Simulation summary

* single Mo adatom at a close-packed step on the Cu(100) surface: transition-state theory on RPBE with r2SCAN+rVV10's prefactor (remark: the same calculation in r2SCAN+rVV10 missed its lab check on barriers; the adatom is metastable, as it's lower once it enters or rearranges the surface) adatom jump rate per path on the terrace at 25 °C 54000 s⁻¹, adatom jump rate per path on the terrace at 100 °C 1.9e+06 s⁻¹, adatom jump rate per path on the terrace at 250 °C 1.1e+08 s⁻¹, adatom jump rate per path on the terrace at 400 °C 1e+09 s⁻¹
* single Rh adatom at a B-type step on Rh(111) with 50% Al in the edge row, at every other site: transition-state theory on RPBE with PBEsol's prefactor (remark: the same calculation in r2SCAN+rVV10 missed its lab check on barriers; the adatom is metastable, as it's lower once it enters or rearranges the surface; the added element's arrangement is assumed) adatom jump rate per path on the terrace at 25 °C 4.5e+09 s⁻¹, adatom jump rate per path on the terrace at 100 °C 1.6e+10 s⁻¹, adatom jump rate per path on the terrace at 250 °C 6.4e+10 s⁻¹